TiSi [Pnma], 0.2 at.% excess Si / r2SCAN + transition-state theory with r2SCAN vibrations (remark: this method missed its lab check on diffusion in compounds; leaves out a mechanism that could be faster; a lower path may exist) / -d ln D/d(1/kBT) at 300 °C, D being the net-transport (not tracer) diffusivity of Si along a: 3.26 eV / log₁₀ of the a-axis Si diffusivity for net mass transport (not the tracer diffusivity) in cm²/s at 100 °C: -46.1 / log₁₀ of the a-axis Si diffusivity for net mass transport (not the tracer diffusivity) in cm²/s at 300 °C: -30.8 / log₁₀ of the a-axis Si diffusivity for net mass transport (not the tracer diffusivity) in cm²/s at 400 °C: -26.5 / pre-exponential term D0 of Si diffusion along [100] (net transport, not tracer): 0.008 cm²/s / activation volume for net-transport (non-tracer) diffusion of Si along the a axis: 0.31 atomic volumes
amorphous oxide of Ga and Zn in the atomic ratio 5:1, 17 O atoms (those within 4 Å of the defect) at an O vacancy holding one H (charge -1; as H on metal; the missing O was bonded to 2 Ga and 1 Zn; nearest metals Ga at 1.2 Å, Ga at 1.8 Å, Zn at 2.5 Å, Ga at 3.3 Å and Ga at 3.3 Å) / r2SCAN (remark: not checked against measurements; a learned potential made the glass; metals trap two of the electrons, and in HSE06 such forms are almost never as stable as charge +1; without the cell's charged background, about 0.2 eV higher per unit of positive charge) / site-averaged initial-state O 1s CLBE shift relative to the same sites without the defect: -0.20 eV
copper (Cu) [Fm3̄m], Ni substituting for Cu at the unstable stacking fault for 1/2[11̄0] slip on (110) / RPBE on r2SCAN geometries (remark: not checked against measurements) / segregation energy at the site closest to the fault plane (negative = bound): 0.078 eV / segregation energy at the lowest-energy site near the fault (negative = bound): 0.001 eV
N in an interstitial site at the NiAl(110)–Ru(0001) coincidence boundary, one solute atom per 0.93 nm², matched at 8:15 surface cells, rotated by 30°, Ru strained by -0.2% and -2.2% / r2SCAN (remark: not checked against measurements; an idealized interface, with no sites tried inside the Ru; the conductor would break within itself first) / surface segregation energy of an interstitial solute from bulk NiAl onto the NiAl fracture surface (< 0 when bound): -1.77 eV
the gas-phase dissociation SiHCl2I⁺ → SiHClI + Cl⁺ / ωB97M-V//ωB97X-D3(BJ) (remark: not checked against measurements) / fragmentation energy at 0 K: 7.96 eV
gas-phase dissociative electron attachment e⁻ + Mo(MeCp)(CO)(NO) → Mo(MeCp)(CO) + NO⁻ / PBE0-D3(BJ)//ωB97X-D3(BJ) (remark: not checked against measurements; a ground state's spin is unsure) / thermochemical reaction threshold ΔE(0 K): 3.15 eV
4H-SiC [P63mc], Ga migration by the vacancy mechanism, path: the lowest for long-range travel within one plane, on Si's site, paired with a vacancy of Si, charge -1 / PBEsol (remark: a rival form or path lies close; the pair may not be bound; the supercell may bias an open shell's anisotropy; not checked against measurements) / slope of migration energy vs. tensile biaxial strain in the (001) plane: -296 meV/% / minimum strain derivative of the migration barrier over orientations, uniaxial stress along [100] (tensile strain positive): -174 meV/% / (∂Em/∂ε)_max over orientations, uniaxial stress along [100], tension positive: -20 meV/%
pristine (100) surface of TiN, reaction [CH3O]* + Ru(PhEt)(Et-chd) → [CH3O]Ru(PhEt)* + Et-chd (Ru(PhEt)(Et-chd) = (1-ethyl-1,4-cyclohexadiene)(ethylbenzene)ruthenium) at a full inhibitor layer of trimethoxy(propyl)silane (bound by Si(nPr)(OMe)3 → SiC5H13O2* + CH3O*; 1.7 per nm²), less one molecule per cell,, 1.78 nm² cell, gas at 10 Pa / transition-state theory on r2SCAN+rVV10 (remark: not checked against measurements; a spectator ligand has slipped on or left its metal; from a constrained structure, not a true saddle; the separated products may be too high; with estimated vibrations) / log10(r_net / s⁻¹) per site at 150 °C, competing reactions neglected: -25.5 / log10(r_net / s⁻¹) per site at 250 °C, competing reactions neglected: -20.6 / log10(r_net / s⁻¹) per site at 350 °C, competing reactions neglected: -17.3